Simulation summary

Q: What does DFT (r2SCAN) give for Mg2Sn3 (Imma)?
A: The unscreened Drude ħω_p is 7.91 eV, the unscreened plasma energy (minimum over polarisation directions) is 7.44 eV, the lowest plasmon energy ħω_pl is 13.30 eV, the plasmonic quality factor −ε1/ε2 at 633 nm is 3.8, the solar absorptance at zero transmittance is 15 % and the daylight transmittance of a 10 nm film is 39 %.

Q: What does DFT (r2SCAN) give for Sr2Pd3PtGe4 (P-4m2)?
A: The unscreened Drude ħω_p is 4.98 eV, the unscreened plasma energy (minimum over polarisation directions) is 2.86 eV, the lowest plasmon energy ħω_pl is 12.92 eV, the plasmonic quality factor −ε1/ε2 at 633 nm is 0.99, the solar absorptance at zero transmittance is 32 % and the daylight transmittance of a 10 nm film is 43 %.

Task: estimate the DFT (r2SCAN) result for LaPt2GaAl (P4/nmm).
Answer: unscreened Drude ħω_p 4.15 eV, unscreened plasma energy (minimum over polarisation directions) 2.66 eV, lowest plasmon energy ħω_pl 13.51 eV, plasmonic quality factor −ε1/ε2 at 633 nm 0.38, solar absorptance at zero transmittance 38 % and daylight transmittance of a 10 nm film 38 %

Task: estimate the DFT (r2SCAN) result for LaCuAsO (P4/nmm).
Answer: unscreened Drude ħω_p 3.32 eV, unscreened plasma energy (minimum over polarisation directions) 0.84 eV, lowest plasmon energy ħω_pl 1.47 eV, width Δ(ħω) of the transparency band above the plasmon 0.56 eV, solar absorptance at zero transmittance 62 % and daylight transmittance of a 10 nm film 60 %

Q: What does r²SCAN+rVV10 give for Ba3AlO (Pm-3m)?
A: The unscreened Drude ħω_p is 2.81 eV, the lowest plasmon energy ħω_pl is 6.09 eV, the solar absorptance at zero transmittance is 57 %, the daylight transmittance of a 10 nm film is 46 % and the average imaginary part of the interband relative permittivity (800–2500 nm) is 11.

Q: What does DFT (r2SCAN) give for Mg3Pt2 (C2/m)?
A: The unscreened Drude ħω_p is 5.55 eV, the unscreened plasma energy (minimum over polarisation directions) is 5.26 eV, the lowest plasmon energy ħω_pl is 14.57 eV, the plasmonic quality factor −ε1/ε2 at 633 nm is 1.0, the solar absorptance at zero transmittance is 26 % and the daylight transmittance of a 10 nm film is 30 %.

Q: What does DFT (r2SCAN) give for TiZnAl (P-6m2)?
A: The unscreened Drude ħω_p is 3.38 eV, the unscreened plasma energy (minimum over polarisation directions) is 2.12 eV, the lowest plasmon energy ħω_pl is 15.95 eV, the solar absorptance at zero transmittance is 49 %, the daylight transmittance of a 10 nm film is 33 % and the spectral width of the hyperbolic regime is 0.00 eV.

Task: estimate the DFT (r2SCAN) result for Ba2Cu2Zn3 (C2/m).
Answer: unscreened Drude ħω_p 3.86 eV, unscreened plasma energy (minimum over polarisation directions) 3.20 eV, lowest plasmon energy ħω_pl 9.42 eV, plasmonic quality factor −ε1/ε2 at 633 nm 0.54, solar absorptance at zero transmittance 36 % and daylight transmittance of a 10 nm film 32 %

Q: What does DFT (r2SCAN) give for CaNi2SiP (P4/nmm)?
A: The unscreened Drude ħω_p is 4.97 eV, the lowest plasmon energy ħω_pl is 17.43 eV, the plasmonic quality factor −ε1/ε2 at 633 nm is 0.40, the solar absorptance at zero transmittance is 40 %, the daylight transmittance of a 10 nm film is 40 % and the spectral width of the hyperbolic regime is 0.00 eV.

Q: What does DFT (r2SCAN) give for Mg3CuAg2In3 (P-62m)?
A: The unscreened Drude ħω_p is 6.11 eV, the unscreened plasma energy (minimum over polarisation directions) is 5.78 eV, the lowest plasmon energy ħω_pl is 10.70 eV, the plasmonic quality factor −ε1/ε2 at 633 nm is 0.45, the solar absorptance at zero transmittance is 23 % and the daylight transmittance of a 10 nm film is 12 %.

Q: What does r²SCAN+rVV10 give for La3BiN (P63/mmc)?
A: The unscreened Drude ħω_p is 2.95 eV, the unscreened plasma energy (minimum over polarisation directions) is 2.89 eV, the lowest plasmon energy ħω_pl is 12.38 eV, the solar absorptance at zero transmittance is 53 %, the daylight transmittance of a 10 nm film is 48 % and the spectral width of the hyperbolic regime is 0.00 eV.

Task: estimate the DFT (r2SCAN) result for Sc3Ru2Ge (P4/mmm).
Answer: unscreened Drude ħω_p 4.83 eV, unscreened plasma energy (minimum over polarisation directions) 3.14 eV, lowest plasmon energy ħω_pl 14.36 eV, plasmonic quality factor −ε1/ε2 at 633 nm 0.18, solar absorptance at zero transmittance 43 % and daylight transmittance of a 10 nm film 26 %

Task: estimate the DFT (r2SCAN) result for Rh4GaSi3 (R3).
Answer: unscreened Drude ħω_p 3.02 eV, lowest plasmon energy ħω_pl 21.35 eV, solar absorptance at zero transmittance 54 %, daylight transmittance of a 10 nm film 28 %, spectral width of the hyperbolic regime 0.00 eV and average imaginary part of the interband relative permittivity (800–2500 nm) 19

Task: estimate the DFT (r2SCAN) result for Y2Rh5Al2Sn (P4/mbm).
Answer: unscreened Drude ħω_p 2.72 eV, unscreened plasma energy (minimum over polarisation directions) 1.39 eV, lowest plasmon energy ħω_pl 13.36 eV, plasmonic quality factor −ε1/ε2 at 633 nm 0.11, solar absorptance at zero transmittance 43 % and daylight transmittance of a 10 nm film 28 %

Task: estimate the DFT (r2SCAN) result for Pd3Ag3Au2 (Immm).
Answer: unscreened Drude ħω_p 5.64 eV, unscreened plasma energy (minimum over polarisation directions) 5.19 eV, plasmonic quality factor −ε1/ε2 at 633 nm 0.51, solar absorptance at zero transmittance 35 %, daylight transmittance of a 10 nm film 31 % and spectral width of the hyperbolic regime 0.00 eV

Task: estimate the DFT (r2SCAN) result for MgCoAl4 (Pmma).
Answer: unscreened Drude ħω_p 4.00 eV, unscreened plasma energy (minimum over polarisation directions) 3.25 eV, lowest plasmon energy ħω_pl 16.23 eV, solar absorptance at zero transmittance 40 %, daylight transmittance of a 10 nm film 12 % and spectral width of the hyperbolic regime 0.00 eV

Q: What does DFT (r2SCAN) give for AgHf2S4 (Fd-3m)?
A: The unscreened Drude ħω_p is 2.96 eV, the lowest plasmon energy ħω_pl is 19.33 eV, the solar absorptance at zero transmittance is 71 %, the daylight transmittance of a 10 nm film is 75 % and the average imaginary part of the interband relative permittivity (800–2500 nm) is 1.8.

Task: estimate the DFT (r2SCAN) result for CuAu5Si (P4/mmm).
Answer: unscreened Drude ħω_p 7.29 eV, plasmonic quality factor −ε1/ε2 at 633 nm 1.6, solar absorptance at zero transmittance 23 %, daylight transmittance of a 10 nm film 37 %, spectral width of the hyperbolic regime 0.00 eV and average imaginary part of the interband relative permittivity (800–2500 nm) 35

Q: What does DFT (r2SCAN) give for Ti3SnO (Cmcm)?
A: The unscreened Drude ħω_p is 3.25 eV, the unscreened plasma energy (minimum over polarisation directions) is 2.51 eV, the lowest plasmon energy ħω_pl is 16.14 eV, the plasmonic quality factor −ε1/ε2 at 633 nm is 0.04, the solar absorptance at zero transmittance is 43 % and the daylight transmittance of a 10 nm film is 26 %.

Q: What does DFT (r2SCAN) give for SrPd2Sb (R-3m)?
A: The unscreened Drude ħω_p is 4.84 eV, the unscreened plasma energy (minimum over polarisation directions) is 1.36 eV, the lowest plasmon energy ħω_pl is 2.65 eV, the width Δ(ħω) of the transparency band above the plasmon is 0.00 eV, the plasmonic quality factor −ε1/ε2 at 633 nm is 0.22 and the solar absorptance at zero transmittance is 45 %.

Q: What does DFT (r2SCAN) give for ScAgGa2 (P4/mmm)?
A: The unscreened Drude ħω_p is 6.31 eV, the unscreened plasma energy (minimum over polarisation directions) is 5.94 eV, the lowest plasmon energy ħω_pl is 13.67 eV, the plasmonic quality factor −ε1/ε2 at 633 nm is 0.27, the solar absorptance at zero transmittance is 36 % and the daylight transmittance of a 10 nm film is 23 %.

Q: What does DFT (r2SCAN) give for SrAgAuSn2 (I-4m2)?
A: The unscreened Drude ħω_p is 5.48 eV, the unscreened plasma energy (minimum over polarisation directions) is 4.94 eV, the lowest plasmon energy ħω_pl is 11.67 eV, the solar absorptance at zero transmittance is 44 %, the daylight transmittance of a 10 nm film is 29 % and the spectral width of the hyperbolic regime is 0.00 eV.

Q: What does DFT (r2SCAN) give for HfNi4Ir (F-43m)?
A: The unscreened Drude ħω_p is 2.98 eV, the lowest plasmon energy ħω_pl is 17.40 eV, the plasmonic quality factor −ε1/ε2 at 633 nm is 0.17, the solar absorptance at zero transmittance is 36 %, the daylight transmittance of a 10 nm film is 18 % and the average imaginary part of the interband relative permittivity (800–2500 nm) is 68.

Task: estimate the DFT (r2SCAN) result for Mg2ZrIn5 (I4/mmm).
Answer: unscreened Drude ħω_p 6.35 eV, unscreened plasma energy (minimum over polarisation directions) 5.91 eV, lowest plasmon energy ħω_pl 11.94 eV, plasmonic quality factor −ε1/ε2 at 633 nm 0.43, solar absorptance at zero transmittance 26 % and daylight transmittance of a 10 nm film 15 %